* h-BN (P63/mmc), nitrogen–vacancy complex (NB–VB), at the measured lattice, charge -2, spin 1/2, about C1 symmetry, nucleus: B with 3 N at 1.43 to 1.47 Å, 2.46 Å from the atom with the most spin: HSE06 quadrupole coupling eQVzz/h of ¹¹B 3.47 MHz, field-gradient asymmetry η 0.25, net spin on the atom (in its Voronoi cell) 0.005 electrons